Simulation summary

## SiCl4 on the (101) surface of α-cristobalite SiO2 carrying 4.9 F atoms per nm², undissociated, 0.61 molecules/nm²
r2SCAN+rVV10 results
remark: not checked against measurements
adsorption energy E_ads (negative = exothermic): -0.37 eV

## a-InGaZnO4 cooled at a rate of 270 × 10¹² K/s, O atom (bonded to 1 In, 2 Ga and 1 Zn; to 1 In and 2 Ga without the defect; 3.91 Å from the defect) at an O vacancy holding one H (charge -1; as H on metal; the missing O was bonded to 1 In and 3 Zn; nearest metals In at 1.6 Å, In at 1.8 Å, Zn at 2.0 Å, Zn at 3.6 Å and In at 3.9 Å)
r²SCAN results
remark: not checked against measurements; a learned potential made the glass; metals trap two of the electrons, and in HSE06 such forms are almost never as stable as charge +1; includes a lasting rearrangement of the glass; without the cell's charged background, about 0.2 eV higher per unit of positive charge; with the core hole its sign may differ
O 1s binding energy shift in the initial-state approximation, relative to the O mean in the pristine film: 0.30 eV
ΔE_B(O 1s, initial state) with respect to the same site in the defect-free cell: -0.03 eV